GdOsIrSi2 in I-4m2 by DFT (r2SCAN) -> gadolinium 5d density of states at the Fermi energy per eV per gadolinium atom 0.42, gadolinium 4f density of states at the Fermi energy per eV per gadolinium atom 0.042, osmium 5d density of states at the Fermi energy per eV per osmium atom 0.35, iridium 5d density of states at the Fermi energy per eV per iridium atom 0.20, silicon 3p density of states at the Fermi energy per eV per silicon atom 0.12
hexagonal Co<sub>13</sub>Pt<sub>3</sub> in P-6m2 by DFT (r2SCAN) -> cobalt 3d density of states at the Fermi energy per eV per cobalt atom 0.82, platinum 5d density of states at the Fermi energy per eV per platinum atom 0.29
orthorhombic Sn<sub>2</sub>TeSe<sub>2</sub> in Immm by r2SCAN+rVV10 -> tin 5s density of states at the Fermi energy per eV per tin atom 0.22, tin 5p density of states at the Fermi energy per eV per tin atom 0.10, tellurium 5s density of states at the Fermi energy per eV per tellurium atom 0.018, tellurium 5p density of states at the Fermi energy per eV per tellurium atom 0.37, selenium 4p density of states at the Fermi energy per eV per selenium atom 0.32
BaPd2Al in P63/mmc by DFT (r2SCAN) -> barium 5d density of states at the Fermi energy per eV per barium atom 0.50, palladium 4d density of states at the Fermi energy per eV per palladium atom 0.17, aluminum 3p density of states at the Fermi energy per eV per aluminum atom 0.52
Dy6Ni2Ga in Immm by DFT (r2SCAN) -> dysprosium 5d density of states at the Fermi energy per eV per dysprosium atom 0.86, nickel 3d density of states at the Fermi energy per eV per nickel atom 0.36, gallium 4s density of states at the Fermi energy per eV per gallium atom 0.040, gallium 4p density of states at the Fermi energy per eV per gallium atom 0.32
tetragonal WFe<sub>2</sub>Ni in I-4m2 by DFT (r2SCAN) -> tungsten 5d density of states at the Fermi energy per eV per tungsten atom 0.46, iron 3d density of states at the Fermi energy per eV per iron atom 0.65, nickel 3d density of states at the Fermi energy per eV per nickel atom 0.29
orthorhombic Hf<sub>2</sub>ZrRhAu<sub>2</sub>Al<sub>3</sub> in Amm2 by DFT (r2SCAN) -> hafnium 5d density of states at the Fermi energy per eV per hafnium atom 0.68, zirconium 4d density of states at the Fermi energy per eV per zirconium atom 0.72, rhodium 4d density of states at the Fermi energy per eV per rhodium atom 0.28, gold 5d density of states at the Fermi energy per eV per gold atom 0.11, aluminum 3p density of states at the Fermi energy per eV per aluminum atom 0.26
hexagonal La<sub>3</sub>Mg<sub>2</sub>Ag<sub>3</sub> in P6<sub>3</sub>/mcm by DFT (r2SCAN) -> lanthanum 5d density of states at the Fermi energy per eV per lanthanum atom 1.42, lanthanum 4f density of states at the Fermi energy per eV per lanthanum atom 0.13, silver 4d density of states at the Fermi energy per eV per silver atom 0.053
orthorhombic FrPd<sub>2</sub>Sb in Pmmn by r2SCAN+rVV10 -> palladium 4d density of states at the Fermi energy per eV per palladium atom 0.32, antimony 5s density of states at the Fermi energy per eV per antimony atom 0.037, antimony 5p density of states at the Fermi energy per eV per antimony atom 0.77
tetragonal Hf<sub>2</sub>ZnIn in I4/mmm by DFT (r2SCAN) -> hafnium 5d density of states at the Fermi energy per eV per hafnium atom 1.11, zinc 3d density of states at the Fermi energy per eV per zinc atom 0.016, indium 5s density of states at the Fermi energy per eV per indium atom 0.012, indium 5p density of states at the Fermi energy per eV per indium atom 0.29
orthorhombic Y<sub>6</sub>Ni<sub>2</sub>Ga in Immm by DFT (r2SCAN) -> yttrium 4d density of states at the Fermi energy per eV per yttrium atom 0.90, nickel 3d density of states at the Fermi energy per eV per nickel atom 0.42, gallium 4s density of states at the Fermi energy per eV per gallium atom 0.031, gallium 4p density of states at the Fermi energy per eV per gallium atom 0.28
cubic LiNi<sub>4</sub>Cd in F-43m by DFT (r2SCAN) -> nickel 3d density of states at the Fermi energy per eV per nickel atom 0.76, cadmium 4d density of states at the Fermi energy per eV per cadmium atom 0.007